Task: estimate the r2SCAN result for 1.4×10²¹ cm⁻³ Zn-doped GaAlAs2 (P-4m2 host, Ga-site dopant fraction 12.5%) (neutral dopants periodically arranged in the ordered alloy, cell fixed to the undoped r2SCAN one, site point group -42m) (remark: not checked against measurements).
Answer: mean nearest-neighbor distance of Zn 2.449 Å, displacement of Zn from the lattice site 0.00 Å and mean nearest-neighbor distance of the replaced atom in the undoped host 2.460 Å